Calculated properties

## tetragonal Ga4AuRh3La2 in P-4m2, no. 115, 197Au Mössbauer parameters
DFT-r2SCAN results
nuclear quadrupole splitting of Au: 1.32 mm/s
principal EFG component V_zz at the Au site: 12.5 ×10²¹ V/m²
η of the EFG at Au: 0.00

## tetragonal GaHg2AgS4 in I-42m, no. 121, substitutional Mn on the Ga site, Δμ at the growth limit of lowest defect ΔH_f
r2SCAN with HSE06 band edges results
remark: further charges may be stable
E_form (E_F at midgap): 0.55 eV

## ABW-type AlRbSiO4, substitutional Mn on the Al site, Δμ at the growth limit of lowest defect ΔH_f
r2SCAN with HSE06 band edges results
E_form (E_F at midgap): 0.69 eV

## tetragonal AlFeCa2PO3 in P4/nmm, no. 129
DFT-r2SCAN results
principal EFG component V_zz at the Al site: 1.37 ×10²¹ V/m²
magnitude of C_Q(Al): 4.86 MHz
highest zero-field quadrupole resonance frequency of the Al nuclei: 1.46 MHz